Calculated properties

Crystal, Space group, System, Functional, Remark, Result
gold tungsten selenide (Au2WSe), No. 166, -, rVV10, doubtful: it includes the strain energy of another functional's geometry, energy of formation 0.81 eV per atom
Ga5NAs3P, No. 160, -, BEEF-vdW, -, volume 21.1 Å³ per atom
wolframite-type scandium niobate, -, -, r2SCAN, -, bulk modulus 179 GPa
GeSb4Se7, No. 164, -, B3PW91, doubtful, calculated band gap 0.73 eV
L12 Co3Ti, No. 221, under uniaxial strain of -0.75% in the [111] direction, TASK, doubtful, calculated band gap 0.00 eV
TiPtAl, P63/mmc, -, WC, -, density of states within about 0.2 eV of the Fermi level 0.719 states/eV per atom
intermetallic Sc2Zn, No. 139, -, r2SCAN, -, density of states within about 0.2 eV of the Fermi level 1.236 states/eV per atom; mean Fermi velocity 2.048 10⁵ m/s
intermetallic Ni4CuAgIn6, No. 10, under uniaxial strain of +2.4% in the [100] direction, PET-MAD-S 1.6 (machine-learned potential), -, volume 18.2 Å³ per atom